First-principles data

Sr3Fe2O5Br2 (space group I4/mmm), +1.5% biaxial strain in the (001) plane, other dimensions held by optB88-vdW (remark: not the ground state) => net magnetic moment 0.7 μB/atom
KCdNiF6 (space group Imma) by PBE+U => net magnetic moment 0.0 μB/atom
BaSrRuPbO6 (space group I-4) by HSEsol => net magnetic moment 0.2 μB/atom
Hf3VS8 (space group P-3m1) by LDA => net magnetic moment 0.1 μB/atom
Li2MnN2 (space group P-3m1), +1.5% uniaxial strain along [1-100] by LAK => net magnetic moment 0.6 μB/atom
Fe8CuNi3 (space group P-3m1) by r²SCAN => net magnetic moment 2.1 μB/atom
Mn2Ir5ZnP2 (space group Pbam) by PBE => net magnetic moment 0.0 μB/atom
Sr2La2V4O11 (space group P1) by PBE+U => net magnetic moment 0.0 μB/atom
NiTa5Sb9 (space group P4/n) by PBE => net magnetic moment 0.0 μB/atom
TaCrN2 (space group P3m1), spins alternating (10-11) planes by PBEsol => net magnetic moment 0.0 μB/atom
CoAgCu6 (space group P4/mmm) by PBE => net magnetic moment 0.1 μB/atom
Co3NiFe4 (space group Im-3m) by LDA (VWN) => net magnetic moment 2.1 μB/atom
La2FeVS6 (space group Fm-3m) by HSEsol => net magnetic moment 0.7 μB/atom
Li3CoF6 (space group R-3) by revPBE => net magnetic moment 0.4 μB/atom
Nd2CuO4 (neodymium cuprate) (space group I4/mmm), +1.5% uniaxial strain along [001] by LDA => net magnetic moment 0.8 μB/atom
Ag3CdNiSe4 (space group P-43m), +1% uniaxial strain along [001] by PBE => net magnetic moment 0.1 μB/atom